{"compound": "4H-SiC", "system": "(Sc_{Si}–Cl_{C}) defect complex, 4H structure, charge state -2, at the carbon site coordinated by 4 Si at 1.88 to 1.90 Å and the silicon site coordinated by 4 C at 1.88 to 1.89 Å", "method": "r²SCAN", "remark": "such values missed their lab check", "initial-state C 1s BE shift vs. pristine bulk (one atom at 3.8 Å from the defect center, lower-valued of 2 distinct environments there) [eV]": -0.58, "initial-state C 1s core-level binding energy shift relative to the pristine crystal for an atom 3.8 Å from the defect center (higher value of 2 inequivalent site types at that distance) [eV]": -0.26}